First-principles data

tetragonal BaCdAsF (space group P4/nmm)
functional: r2SCAN+rVV10
formation energy: -2.12 eV per atom

orthorhombic Mo3RuP2 (space group Pmc21)
functional: DFT-r2SCAN
formation energy: -0.39 eV per atom

cubic Rb3TaO4 (space group P213)
functional: r2SCAN+rVV10
formation energy: -2.43 eV per atom

stishovite (SiO2) (space group P42/mnm)
functional: r2SCAN+D4
formation energy: -2.94 eV per atom
observed: formation enthalpy = -874.4 kJ/mol (stishovite, 298 K)